DFT results

* c-boron nitride, +2.4% uniaxial strain along [001], other dimensions held: PBEsol energy relative to the unstrained cell 7.551 meV/atom, uniaxial stress, positive in tension 18.60 GPa
* CaMgSeS [Amm2, No. 38], -3.6% uniaxial strain along [010], other dimensions held: r2SCAN energy relative to the unstrained cell 8.631 meV/atom, uniaxial stress, positive in tension -3.349 GPa
* K2AgSbO4 [I-4, No. 82], +1% biaxial strain in the (001) plane: r2SCAN energy relative to the unstrained cell 0.867 meV/atom, mean in-plane stress, positive in tension 0.773 GPa
* AlB5P5As [Pm, No. 6], +2% uniaxial strain along [010], other dimensions held: r2SCAN energy relative to the unstrained cell 4.995 meV/atom, uniaxial stress, positive in tension 5.904 GPa
* Sr6AlFeO2 [Fm-3m, No. 225], -1% uniaxial strain along [111]: r2SCAN (remark: doubtful: the cells may be in different spin or electronic states, so their differences needn't come from the stated change) energy relative to the unstrained cell -31.24 meV/atom
* MgZnTe2 [P-4m2, No. 115], -2.4% uniaxial strain along [001]: PBEsol energy relative to the unstrained cell 1.777 meV/atom, uniaxial stress, positive in tension -0.717 GPa
* Y3AlN [Pm-3m, No. 221], +1.6% biaxial strain in the (111) plane, other dimensions held: PET-OMAD-S (machine-learned potential) energy relative to the unstrained cell 7.214 meV/atom, mean in-plane stress, positive in tension 3.310 GPa
* wurtzite cadmium sulfide, +1.5% biaxial strain in the (11-20) plane, other dimensions held: Stillinger-Weber (force field) energy relative to the unstrained cell 5.141 meV/atom, mean in-plane stress, positive in tension 2.156 GPa
* CaBeF4 [I41/a], +3.6% shear strain between [110] and [001]: PBEsol energy relative to the unstrained cell 1.909 meV/atom, shear stress 1.574 GPa
* WSTe [R3m], -1% biaxial strain in the (0001) plane: r²SCAN+D3(BJ) energy relative to the unstrained cell 3.016 meV/atom, mean in-plane stress, positive in tension -2.280 GPa
* Al2BP3 [P3m1, No. 156], -1% biaxial strain in the (0001) plane: r2SCAN energy relative to the unstrained cell 2.395 meV/atom, mean in-plane stress, positive in tension -2.164 GPa
* CsPbBr3 (cesium lead bromide) [R-3c, No. 167], +3% biaxial strain in the (0001) plane: r2SCAN energy relative to the unstrained cell 6.820 meV/atom, mean in-plane stress, positive in tension 0.897 GPa
* Ba2Nb2O7 [C2/m, No. 12], +3% uniaxial strain along [010], other dimensions held: r2SCAN energy relative to the unstrained cell 3.667 meV/atom, uniaxial stress, positive in tension 1.907 GPa
* ZnMoO4 [P2/c], -3% biaxial strain in the (100) plane: r2SCAN energy relative to the unstrained cell 15.52 meV/atom, mean in-plane stress, positive in tension -7.795 GPa
* La4AlGa3 [Cm, No. 8], +2% biaxial strain in the (001) plane: CHGNet 0.3.0 (machine-learned potential) (remark: doubtful: it relaxed to a cell whose proportions differ from the given one's by over 8%) energy relative to the unstrained cell 2.635 meV/atom, mean in-plane stress, positive in tension 0.754 GPa
* Al2Ga2SbAs3 [Pmm2, No. 25], +0.75% biaxial strain in the (001) plane: r²SCAN-L energy relative to the unstrained cell 1.469 meV/atom, mean in-plane stress, positive in tension 0.802 GPa